V2WSi2 (space group P4/mbm, No. 127) by r2SCAN → occupation n_3d per V atom 4.1, E_F-referenced center of mass of the occupied V 3d partial DOS -2.40 eV, occupation n_5d per W atom 5.2, E_F-referenced center of mass of the occupied W 5d partial DOS -2.85 eV, occupation n_3p per Si atom 2.9, E_F-referenced center of mass of the occupied Si 3p partial DOS -4.59 eV
C12H12BrIO2 (space group P-1, No. 2) by r2SCAN+rVV10 → occupation n_2p per C atom 2.8, DOS-weighted average of E − E_VBM over occupied C 2p states -4.47 eV, occupation n_1s per H atom 0.7, DOS-weighted average of E − E_VBM over occupied H 1s states -5.32 eV, occupation n_2p per O atom 4.5, DOS-weighted average of E − E_VBM over occupied O 2p states -3.60 eV